First-principles data

## single adatom of Ru on the Cu(111) substrate capped with one pseudomorphic Co layer
PBEsol results
remark: the added element's arrangement is assumed
minimum adatom–Co distance in the ground-state adsorption geometry: 2.29 Å
vertical distance above the outermost atom of the clean surface, at the minimum-energy site: 1.61 Å
Bader charge at the most stable site: -0.08 e
unsigned Hirshfeld spin moment of the adatom in its ground-state adsorption site: 1.85 μ_B
E_hcp − E_fcc: -0.058 eV

## a single Mo adatom at an A step (with a square microfacet) of Co(0001)
RPBE results
remark: functionals disagree on its spin
distance to the nearest Co atom at the step's foot: 2.33 Å
net Bader charge at the bottom of the step: 0.39 e
absolute Hirshfeld spin magnetic moment at the base of the step: 1.19 μ_B

## single adatom of Mo on the Rh(111) substrate capped with one pseudomorphic Co layer
PBEsol results
remark: the adatom is metastable, as it's lower once it enters or rearranges the surface; it's partly embedded in the top layer; the added element's arrangement is assumed
minimum adatom–Co distance in the ground-state adsorption geometry: 2.20 Å
vertical distance above the outermost atom of the clean surface, at the minimum-energy site: 0.84 Å
Bader charge at the most stable site: 0.51 e
unsigned Hirshfeld spin moment of the adatom in its ground-state adsorption site: 0.57 μ_B

## single Ru adatom on W(110) with 0.25 ML Co substituted into the top layer
PBEsol results
remark: the added element's arrangement is assumed
minimum adatom–Co distance in the ground-state adsorption geometry: 2.37 Å
vertical distance above the outermost atom of the clean surface, at the minimum-energy site: 1.52 Å
Bader charge at the most stable site: -0.51 e
unsigned Hirshfeld spin moment of the adatom in its ground-state adsorption site: 0.13 μ_B

## single adatom of Cu on the Ru(0001) substrate capped with one pseudomorphic Co layer
PBEsol results
remark: the added element's arrangement is assumed
closest Co separation at the diffusion saddle point (lowest-barrier hop): 2.29 Å
adatom height at the transition state of the easiest hop, relative to the clean surface's outermost atom: 1.73 Å
Bader charge at the saddle point for the most favorable hop: -0.07 e
magnitude of the adatom's Hirshfeld magnetic moment (spin only) at the easiest hop's transition state: 0.06 μ_B